{"formula": "gas-phase reaction Mg(iPr)2 → MgH(iPr) + propene", "xc": "ωB97M(2)//PBE0-D3(BJ)", "remark": "not checked against measurements", "ΔH‡ (298 K), one step [kJ/mol]": 139.0}
{"formula": "gas-phase reaction Ti(NEt2)4 + NH3 → Ti(NH2)(NEt2)3 + HNEt2", "xc": "ωB97M(2)//PBE0-D3(BJ)", "remark": "not checked against measurements; the barrier from the reactants' complex may be much higher", "one-step activation enthalpy at 298 K relative to the separated reactants [kJ/mol]": 59.3}
{"formula": "gas-phase oxidative addition Ru(tmm)(CO)2 + HI → RuH(tmm)I(CO)2", "case": "tmm: trimethylenemethane", "xc": "ωB97M-V//ωB97X-D3(BJ)", "remark": "this method missed its lab check on activation energies; the saddle lies below the product", "298 K activation enthalpy for the singlet channel measured from the separated-reactant asymptote [kJ/mol]": -52.9}
{"formula": "gas-phase ligand exchange between Al(CH₃)₂Cl and SiH₂Cl₂ to form Al(CH₃)Cl₂ and SiH₂ClCH₃", "xc": "PW6B95-D3(BJ)//ωB97X-D3(BJ)", "remark": "not checked against measurements", "298 K activation enthalpy for the singlet channel measured from the separated-reactant asymptote [kJ/mol]": 61.8}
{"formula": "the gas-phase reaction GeH3I → GeH2 + HI", "xc": "ωB97M-V//PBE0-D3(BJ)", "remark": "not checked against measurements; the saddle lies below the separated products", "ΔH‡ (298 K), one step [kJ/mol]": 199.9, "one-step Gibbs energy of the transition state relative to the reactants at 298 K and 1 bar [kJ/mol]": 191, "one-step Gibbs energy of the transition state relative to the reactants at 500 K and 1 bar [kJ/mol]": 186, "one-step Gibbs energy of the transition state relative to the reactants at 700 K and 1 bar [kJ/mol]": 180}
{"formula": "gas-phase reaction Hf(tBu)Cl3 → HfHCl3 + Me2C=CH2", "xc": "ωB97M(2)//PBE0-D3(BJ)", "remark": "not checked against measurements", "ΔH‡ (298 K), one step [kJ/mol]": 131.4}
{"formula": "gas-phase conversion of Pt(CH₃)₂(CO)₂ to Pt(CH₃)Cl(CO)₂ via protonolysis by HCl with release of CH₄", "xc": "CCSD(T)//ωB97X-D3(BJ)", "remark": "the same calculation in ωB97M-V missed its lab check on activation energies; its basis overbinds saddles with such heavy atoms, so the barrier is probably too low", "298 K activation enthalpy for the singlet channel measured from the separated-reactant asymptote [kJ/mol]": 88.9}
{"formula": "homogeneous gas-phase silylation step Ti(CH₃)Cl₃ + SiH₄ → Ti(SiH₃)Cl₃ + CH₄", "xc": "r2SCAN-D4//ωB97X-D3(BJ)", "remark": "not checked against measurements", "298 K activation enthalpy for the singlet channel measured from the separated-reactant asymptote [kJ/mol]": 107.0}
{"formula": "gas-phase reaction Ta(OtBu)5 → Ta(OH)(OtBu)4 + Me2C=CH2", "xc": "PBE0-D3(BJ)//ωB97M-V", "remark": "not checked against measurements", "ΔH‡ (298 K), one step [kJ/mol]": 198.9}
{"formula": "gas-phase reaction Ir(acac)(cod) + H2 → IrH(cod) + Hacac", "case": "acac: acetylacetonato, cod: 1,5-cyclooctadiene", "xc": "ωB97M-V", "remark": "not checked against measurements; the saddle lies below the separated products; oxidative addition wasn't searched", "one-step activation enthalpy at 298 K relative to the separated reactants [kJ/mol]": 116.8, "one-step Gibbs free energy barrier at 298 K and 1 bar relative to the separated reactants [kJ/mol]": 145, "one-step Gibbs free energy barrier at 500 K and 1 bar relative to the separated reactants [kJ/mol]": 166, "one-step Gibbs free energy barrier at 700 K and 1 bar relative to the separated reactants [kJ/mol]": 189, "entropic term ΔS‡ of the one-step barrier at 298 K and 1 bar, measured from separated reactants [J/(mol K)]": -94}
{"formula": "gas-phase reaction HfCl3(NMe2) → HfHCl3 + MeN=CH2", "xc": "r2SCAN-D4//PBE0-D3(BJ)", "remark": "not checked against measurements; the saddle lies below the separated products", "ΔH‡ (298 K), one step [kJ/mol]": 186.4}
{"formula": "gas-phase ligand exchange between SnCl₄ and Al(C₂H₅)₃ to form Sn(C₂H₅)Cl₃ and Al(C₂H₅)₂Cl", "xc": "ωB97M-V//ωB97X-D3(BJ)", "remark": "not checked against measurements", "298 K activation enthalpy for the singlet channel measured from the separated-reactant asymptote [kJ/mol]": -14.0}